Calculated properties

crystal	symmetry	functional	log moment slope with log volume	hydrostatic bulk modulus [GPa]
Mn3Sc2	Cmce	r2SCAN meta-GGA	1.12	56.6
Cr2Mn3C2	C2/c	r2SCAN meta-GGA	1.61	144
PtNi	I4_1/amd	r2SCAN meta-GGA	0.78	234
Co7Hf4Si6	Im-3m	r2SCAN meta-GGA	4.23	200